{"formula": "anti-CdI2-type Ti2O", "sg": "P-3m1", "case": "dilute Co solute", "xc": "DFT (r2SCAN)", "remark": "it replaces Ti; with a chemical potential of -0.33 eV for the replaced atom", "solution enthalpy referenced to the pure solute element [eV]": 1.95}
{"formula": "ZrO2", "sg": "P42/nmc", "case": "(100) surface, ending in half a plane of ZrO2 over ZrO2, from the bulk band edges", "observed": "ZrO2 (phase not stated): electron affinity 2.07 eV", "xc": "DFT (r2SCAN)", "EA [eV]": 2.0}
{"formula": "(110) Gd₂HfO₅ surface", "sg": "Cmcm", "case": "terminated by 3 O over Hf", "xc": "DFT (r2SCAN)", "filled surface-state position with respect to the VB maximum [eV]": 0.24, "direction-averaged surface stress (tensile positive) [N/m]": 1.1}
{"formula": "Li₆NBr₃", "sg": "Ibca", "case": "N vacancy, Wyckoff position 8b at (0.25, 0.25, 0.25)", "xc": "r²SCAN with HSE06 band edges", "remark": "further charges may be stable", "zero-phonon line (ZPL) for electron capture at q = +3 [eV]": 2.42, "Franck-Condon shift d_FC for capture of an electron by a center of charge +3 [eV]": 1.57, "PL band maximum ħω_max for radiative capture of a CBM electron in charge state +3 [eV]": 0.85, "300 K emission peak width (FWHM) for capture of a CBM electron by the +3 charge state [eV]": 0.68}
{"formula": "ordered CdTe₀.₂₅Se₀.₇₅", "sg": "R3m", "case": "interstitial H", "xc": "hybrid DFT (HSE06)", "(+/0) defect level above the top of the valence band [eV]": 0.90, "(+/0) defect level below the bottom of the conduction band [eV]": 0.01}
{"formula": "MgHgSe2", "sg": "P-4m2", "case": "Hg vacancy", "xc": "r²SCAN+rVV10 with HSE06 band edges", "remark": "further charges may be stable", "zero-phonon line (ZPL) for electron capture at q = -1 [eV]": 0.62, "Franck-Condon shift d_FC for capture of an electron by a center of charge -1 [eV]": 0.52, "mean phonon energy E_ph for capture of an electron by the -1 charge state [meV]": 20, "Huang–Rhys factor (lower bound) for electron capture in the -1 charge state": 26.0, "classical ΔE_b for nonradiative electron capture at charge -1 [eV]": 0.01}
{"formula": "Ti4CN", "sg": "P21/c", "xc": "DFT (r2SCAN)", "Ti–N nearest-neighbor distance [Å]": 2.07, "Ti–C nearest-neighbor distance [Å]": 2.10}
{"formula": "3R-Ta2CS2", "sg": "R-3m", "case": "(0001) surface, ending in S over Ta", "xc": "r²SCAN+rVV10", "outward relaxation of surface S atoms relative to the slab center [Å]": 0.02}
{"formula": "BaCoF₄", "sg": "Cc", "xc": "r²SCAN+U", "formation energy per atom [eV/atom]": -3.3}
{"formula": "Ag₂HgSiS₄", "sg": "Pmn2₁", "case": "interstitial H", "xc": "r²SCAN with HSE06 band edges", "(+/-) defect level above the top of the valence band [eV]": 1.36, "(+/-) defect level below the bottom of the conduction band [eV]": 0.29}
{"formula": "zinc-blende AlP", "sg": "F-43m", "case": "Mg on Al's site", "xc": "r²SCAN with HSE06 band edges", "remark": "further charges may be stable", "(0/-) defect level above the top of the valence band [eV]": 0.50, "(0/-) defect level below the bottom of the conduction band [eV]": 1.79}
{"formula": "BaGe2", "sg": "Pnma", "case": "N on Ge's site, site 4c at 0.2 0.25 0.46", "xc": "DD-RSH-CAM", "remark": "further charges may be stable", "(+/-) defect level above the top of the valence band [eV]": 0.88, "(+/-) defect level below the bottom of the conduction band [eV]": 0.10}
{"formula": "ordered W₀.₅Mo₀.₅Se₂", "sg": "P6̄m2", "case": "substitutional Re on the W site", "xc": "r²SCAN+rVV10 with HSE06 band edges", "300 K emission peak width (FWHM) for capture of a VBM hole by the 0 charge state [eV]": 0.24}
{"formula": "Sr4RhO6", "sg": "R-3c", "case": "(02-21) surface, ending in O (out of Sr2O2) over O and Sr2Rh", "xc": "DFT (r2SCAN)", "workfunction [eV]": 3.6}
{"formula": "(101̄4) dolomite-type MnSn(BO₃)₂ surface", "case": "terminated by O over O and MnSnB₂O₂, from the bulk band edges", "xc": "r²SCAN+U", "EA [eV]": 3.6}
{"formula": "(100) C15 LaRh₂ surface", "case": "terminated by a half-occupied layer of La over 2 Rh", "xc": "DFT (r2SCAN)", "workfunction [eV]": 3.3}
{"formula": "(130) Zr₃InN surface", "sg": "Cmcm", "case": "terminated by In over 3 Zr", "xc": "DFT (r2SCAN)", "direction-averaged surface stress (tensile positive) [N/m]": 2.1}
{"formula": "(201̄) MnNb₂Te₆ surface", "sg": "C2/m", "case": "terminated by Te over 2 Te", "xc": "r²SCAN+rVV10", "outward relaxation of surface Te atoms relative to the slab center [Å]": -0.01}
{"formula": "AmI₅", "sg": "Cm", "xc": "r²SCAN+rVV10", "interlayer spacing in the crystal [Å]": 6.62, "d_min (interlayer, atom to atom) [Å]": 3.81}
{"formula": "zinc-blende ZnSe", "sg": "F-43m", "case": "Zr on Zn's site", "xc": "r²SCAN with HSE06 band edges", "remark": "further charges may be stable", "300 K emission peak width (FWHM) for capture of a VBM hole by the +1 charge state [eV]": 0.31}
{"formula": "(111) Heusler Pd₂MnGe surface", "sg": "Fm3̄m", "case": "terminated by Pd over Ge", "xc": "DFT (r2SCAN)", "workfunction [eV]": 4.3}
{"formula": "(001) Sr₂WO₅ surface", "sg": "Pnma", "case": "terminated by Sr over O, from the bulk band edges", "xc": "DFT (r2SCAN)", "IP [eV]": 4.4}
{"formula": "baddeleyite-type hafnium oxide", "case": "defect pair of substitutional Ca on the Hf site and the O vacancy", "xc": "DFT (r2SCAN)", "pairing energy (Ca_Hf′′ + V_O•• -> (Ca_Hf–V_O)×, energy released on pairing) [eV]": 1.65, "pairing energy (Ca_Hf′′ + V_O• -> (Ca_Hf–V_O)′, energy released on pairing) [eV]": 1.01, "pairing energy (Ca_Hf′′ + V_O× -> (Ca_Hf–V_O)′′, energy released on pairing) [eV]": 0.12}
{"formula": "HfP2S6", "sg": "Fdd2", "case": "S vacancy, site 16b at 0.01 0.22 0.99", "xc": "hybrid DFT (HSE06)", "remark": "From another starting structure this defect rearranged the whole cell, so a lower form exists, its energies are upper limits, and its levels may be wrong", "(+/0) defect level above the top of the valence band [eV]": 0.08, "(+/0) defect level below the bottom of the conduction band [eV]": 3.17}